Simulation summary

PtNi<sub>3</sub>Al<sub>4</sub> [Pm] by GGA-PBEsol => atomic volume 12.7 Å3/atom
Ga<sub>2</sub>AlP<sub>3</sub> [P6<sub>3</sub>mc] by PET-MAD-S 1.6 (machine-learned potential) => atomic volume 20.4 Å3/atom